Calculated properties

When VWTiRu (F-43m) is calculated with PET-OMAD-S (machine-learned potential), the longitudinal sound speed in the polycrystalline material is 5.492 km/s, the transverse wave speed cT in a polycrystalline solid is 2.748 km/s and the Debye characteristic temperature from elastic data is 378.8 K.

When tetragonal Fe1 Pd2 Ru1 Ti8 (I4/mmm) is calculated with GGA-PBEsol, the longitudinal sound speed in the polycrystalline material is 6.134 km/s, the transverse wave speed cT in a polycrystalline solid is 3.276 km/s and the Debye characteristic temperature from elastic data is 443.2 K.

We ran PET-OMat-S (machine-learned potential) on NbOsBi (F-43m) and found that its longitudinal sound speed in the polycrystalline material is 4.298 km/s, its transverse wave speed cT in a polycrystalline solid is 2.126 km/s and its Debye characteristic temperature from elastic data is 255.6 K.

When monoclinic Ag3 Cd1 Pt6 (Pm) is calculated with GGA-PBEsol, the longitudinal sound speed in the polycrystalline material is 4.173 km/s, the transverse wave speed cT in a polycrystalline solid is 1.957 km/s and the Debye characteristic temperature from elastic data is 262.3 K.

When cubic Cu1 Hf1 Nb1 Ta1 (F-43m) is calculated with SevenNet-l3i5 (machine-learned potential), the longitudinal sound speed in the polycrystalline material is 3.616 km/s, the transverse wave speed cT in a polycrystalline solid is 1.238 km/s and the Debye characteristic temperature from elastic data is 161.2 K.

When cubic F6 K2 Pt1 (Fm-3m) is calculated with PET-MAD-S 1.6 (machine-learned potential), the longitudinal sound speed in the polycrystalline material is 2.957 km/s, the transverse wave speed cT in a polycrystalline solid is 1.688 km/s and the Debye characteristic temperature from elastic data is 223.9 K.

When cubic Au1 Br1 Na2 (Fm-3m) is calculated with PET-MAD-S 1.6 (machine-learned potential), the longitudinal sound speed in the polycrystalline material is 2.634 km/s, the transverse wave speed cT in a polycrystalline solid is 1.467 km/s and the Debye characteristic temperature from elastic data is 168.1 K.

We ran PET-OMat-S (machine-learned potential) on monoclinic Al1 As4 B1 Ga4 N2 (Cm) and found that its longitudinal sound speed in the polycrystalline material is 5.417 km/s, its transverse wave speed cT in a polycrystalline solid is 3.047 km/s and its Debye characteristic temperature from elastic data is 386.4 K.

We ran PET-MAD-S 1.6 (machine-learned potential) on cubic Ca1 F6 Na1 Rb2 (Fm-3m) and found that its longitudinal sound speed in the polycrystalline material is 4.056 km/s, its transverse wave speed cT in a polycrystalline solid is 2.075 km/s and its Debye characteristic temperature from elastic data is 267.6 K.

When cubic Ge1 Ti3 (Pm-3n) is calculated with PET-OMAD-S (machine-learned potential), the longitudinal sound speed in the polycrystalline material is 5.671 km/s, the transverse wave speed cT in a polycrystalline solid is 3.003 km/s and the Debye characteristic temperature from elastic data is 401.6 K.

When cubic Al1 Ir1 Os1 Zr1 (F-43m) is calculated with PET-OMAD-S+D3(BJ) (machine-learned potential), the longitudinal sound speed in the polycrystalline material is 5.287 km/s, the transverse wave speed cT in a polycrystalline solid is 2.870 km/s and the Debye characteristic temperature from elastic data is 386.7 K.

When cubic Al1 Co4 Nb1 (F-43m) is calculated with HSE (remark: doubtful), the longitudinal sound speed in the polycrystalline material is 5.179 km/s, the transverse wave speed cT in a polycrystalline solid is 2.804 km/s and the Debye characteristic temperature from elastic data is 392.6 K.

We ran GGA-PBEsol on monoclinic Be2 Se3 Te1 Zn2 (C2) and found that its longitudinal sound speed in the polycrystalline material is 4.747 km/s, its transverse wave speed cT in a polycrystalline solid is 2.678 km/s and its Debye characteristic temperature from elastic data is 323.1 K.

When monoclinic Be1 S2 Te2 Zn3 (C2) is calculated with GGA-PBEsol, the longitudinal sound speed in the polycrystalline material is 4.671 km/s, the transverse wave speed cT in a polycrystalline solid is 2.567 km/s and the Debye characteristic temperature from elastic data is 305.5 K.

When monoclinic Al3 V2 (C2/m) is calculated with GGA-PBEsol, the longitudinal sound speed in the polycrystalline material is 7.758 km/s, the transverse wave speed cT in a polycrystalline solid is 4.603 km/s and the Debye characteristic temperature from elastic data is 626.2 K.

We ran GGA-PBEsol on Al6PAs5 (C222) and found that its longitudinal sound speed in the polycrystalline material is 6.066 km/s, its transverse wave speed cT in a polycrystalline solid is 3.401 km/s and its Debye characteristic temperature from elastic data is 399.2 K.

We ran PET-OMAD-S (machine-learned potential) on monoclinic ordered GaAs₀.₇₅P₀.₂₅ (Cm) and found that its longitudinal sound speed in the polycrystalline material is 4.845 km/s, its transverse wave speed cT in a polycrystalline solid is 2.772 km/s and its Debye characteristic temperature from elastic data is 327.1 K.

When Au3NbTe4 (P-43m) is calculated with PET-MAD-S 1.6 (machine-learned potential), the longitudinal sound speed in the polycrystalline material is 2.584 km/s, the transverse wave speed cT in a polycrystalline solid is 1.361 km/s and the Debye characteristic temperature from elastic data is 145.1 K.

We ran GGA-PBEsol on orthorhombic Co1 Fe2 Sn3 (Cmmm) and found that its longitudinal sound speed in the polycrystalline material is 5.021 km/s, its transverse wave speed cT in a polycrystalline solid is 2.674 km/s and its Debye characteristic temperature from elastic data is 347.5 K.

We ran GGA-PBEsol on monoclinic Ag1 Al3 Cu1 Ir1 (P2/m) and found that its longitudinal sound speed in the polycrystalline material is 5.215 km/s, its transverse wave speed cT in a polycrystalline solid is 2.803 km/s and its Debye characteristic temperature from elastic data is 364.1 K.

We ran GGA-PBEsol on monoclinic Cd2 Mg1 S3 Se1 Zn1 (Cm) and found that its longitudinal sound speed in the polycrystalline material is 4.497 km/s, its transverse wave speed cT in a polycrystalline solid is 2.142 km/s and its Debye characteristic temperature from elastic data is 250.3 K.

We ran MACE-MPA-0 (machine-learned potential) on cubic Cu4 Li1 Y1 (F-43m) and found that its longitudinal sound speed in the polycrystalline material is 4.290 km/s, its transverse wave speed cT in a polycrystalline solid is 2.231 km/s and its Debye characteristic temperature from elastic data is 297.6 K.

When orthorhombic Al4 Nb1 Ti1 (Amm2) is calculated with GGA-PBEsol, the longitudinal sound speed in the polycrystalline material is 7.432 km/s, the transverse wave speed cT in a polycrystalline solid is 4.456 km/s and the Debye characteristic temperature from elastic data is 586.1 K.

We ran SevenNet-0+D3(BJ) (machine-learned potential) on cubic Al1 Nb1 O4 (F-43m) and found that its longitudinal sound speed in the polycrystalline material is 7.309 km/s, its transverse wave speed cT in a polycrystalline solid is 2.851 km/s and its Debye characteristic temperature from elastic data is 332.3 K.